Calculations on cyclododecasulfur (S) (+0.8% biaxial strain in the (010) plane) with r2SCAN+D3(BJ) yield a theoretical E_gap of 2.4 eV. In the lab, unstrained S (Fddd) shows a band gap of 2.5 eV.
Calculations on ordered Ga0.5Al0.5As (P3m1) (on the lattice of GaAlP2) with r²SCAN yield a theoretical E_gap of 1.6 eV.
With GGA-PBEsol, we obtain for AsCsNaRb (P6_3mc) (at 1 GPa) a theoretical E_gap of 0.4 eV.
With LDA, we obtain for PbCd3SeTe3 (Pmm2) (+0.5% biaxial strain in the (001) plane) a theoretical E_gap of 0.9 eV.
Calculations on F6MoSb (P3) with HSE (remark: not the ground state) yield a theoretical E_gap of 3.5 eV.
Calculations on Bi4MgO8 (P-1) with TM yield a theoretical E_gap of 1.1 eV.
With r²SCAN, we obtain for FePdZr2 (P4/mmm) (spins parallel) a theoretical E_gap of 0.0 eV.
Calculations on CuMoO4 (Cmcm) (+1.6% uniaxial strain along [100]) with GGA-PBEsol (remark: doubtful: the gap is so narrow that the bands may be crossed or inverted) yield a theoretical E_gap of 0.0 eV.